Compound	Space group	System	Functional	Result	lab value
SnGe3	Imm2	(010) surface, 20.5 Å film, hydrogen-capped	LDA	E_vac − EF 4.29 eV	-
SnZnCrSe₄	Imma	-	LDA	density of states N(E) averaged over approximately EF ± 0.4 eV 0.338 states/eV per atom; spin polarization around the Fermi energy 24.07 %; maximum site-projected spin moment 3.345 Bohr magnetons	-
HfSnSe₄	P2₁/m	sheet, 1-layer	HSE06+D3	ionization potential 6.36 eV	-
In2Ga3P5	I-4m2	(100) surface, 5.9 Å film	optB88-vdW	calculated Eg 0.41 eV	Ga0.6In0.4P (alloy, F-43m): optical gap = 1.85 eV (approximate, 3.5-4 nm film made by ion implantation on GaP(111), optical absorption)